Calculated properties

The etch step (*Si)3SiH + H2O(g) + H2O(g) → (*Si)3Si(OH) + H2(g) + H2O(g) (H2O replacing H, with a second H2O as the proton's relay) on Si(111):H with one H per top Si (periodic surface cell, 1.15 nm² in area) was studied in RPBE//r2SCAN+rVV10 (remark: not checked against measurements), where its E<sub>coads</sub> of both molecules before reaction (negative if bound) equals 0.04 eV, its overall reaction energy, separated reactants to separated products equals -0.38 eV, its energy of the adsorbed products relative to the separated reactants, before desorption equals -0.44 eV and its total desorption energy of both volatile products equals 0.06 eV.

The etch step (*O)2SiF(OH) + HF(g) + HF(g) → (*O)SiF2(OH) + *OH + HF(g) (HF breaking the Si-O back bond, with a second HF as the proton's relay) on α-quartz SiO<sub>2</sub>(0001) with 9.7 geminal OH groups per nm² (periodic surface cell, 1.44 nm² in area) was studied in RPBE//r2SCAN+rVV10 (remark: not checked against measurements), where its E<sub>coads</sub> of both molecules before reaction (negative if bound) equals -0.66 eV, its overall reaction energy, separated reactants to separated products equals 0.31 eV, its E<sub>rxn</sub> at the best site found, isolated reactants to isolated products equals -0.04 eV and its energy of the adsorbed products relative to the separated reactants, before desorption equals 0.07 eV.

Within HSE06-D3(BJ)//r2SCAN+rVV10, the etch step (*N)2(*NH)SiF + HF(g) + NH3(g) → (*N)(*NH)SiF2 + *NH + NH3(g) (HF breaking the Si-N back bond (to *N), with NH3 as the proton's relay) on (0001) face of beta-Si<sub>3</sub>N<sub>4</sub> carrying 6.0 OH and 6.0 NH groups per square nanometer (simulation box with 1.50 nm² in-plane area) (remark: not checked against measurements; the surface is metastable, as it has a lower form) is found to have an E<sub>coads</sub> (both molecules before reaction, negative when bound) of -1.30 eV, an overall reaction energy (isolated reactants to isolated products) of 0.07 eV, a ΔE<sub>r</sub> for the most favorable site identified (isolated reactants → isolated products) of -0.10 eV and a reaction energy ΔE<sub>r</sub> (free reactants to adsorbed products, desorption excluded) of -0.35 eV.

Within r2SCAN+rVV10, the etch step (*Ge)(*GeH)2GeF + HF(g) + H2O(g) → (*Ge)(*GeH)GeF2 + *GeH2 + H2O(g) (HF breaking the Ge-Ge chain bond, with H2O as the proton's relay) on H/Ge(110) at a coverage of one H on every top-layer Ge atom (simulation box with 1.36 nm² in-plane area) (remark: not checked against measurements) is found to have an E<sub>coads</sub> (both molecules before reaction, negative when bound) of -0.97 eV, an overall reaction energy (isolated reactants to isolated products) of 0.39 eV, a reaction energy ΔE<sub>r</sub> (free reactants to adsorbed products, desorption excluded) of 0.06 eV and a desorption energy of the gas-phase product of 0.33 eV.

The etch step (*Ge)(*GeH)(*Si)Si(OH) + H2O(g) + H2O(g) → (*Ge)(*GeH)Si(OH)2 + *SiH + H2O(g) (H2O breaking the Si-Si back bond, with a second H2O as the proton's relay) on Si<sub>0.5</sub>Ge<sub>0.5</sub>(100) with Si–OH and Ge–H on every dimer, alternating between the two sides of the row (Si site with initial bond lengths Si–O 1.66 Å, Si–Si 2.36 Å, Si–Ge 2.40 and 2.47 Å, cleavage of the 2.36 Å bond, 1.22 nm² surface cell) was studied in HSE06-D3(BJ)//r2SCAN+rVV10 with a ωB97M-V cluster correction (remark: not checked against measurements; one random arrangement of the alloy), where its E<sub>coads</sub> (both molecules before reaction, negative when bound) equals -1.25 eV, its overall reaction energy (isolated reactants to isolated products) equals -0.63 eV, its reaction energy ΔE<sub>r</sub> (free reactants to adsorbed products, desorption excluded) equals -1.13 eV and its desorption energy of the gas-phase product equals 0.50 eV.